{"formula": "GaLi₇", "sg": "P1̄", "xc": "PBEsol", "K0 [GPa]": 20}
{"formula": "Pd3Bi", "sg": "I4/mmm", "xc": "PBEsol", "K0 [GPa]": 152}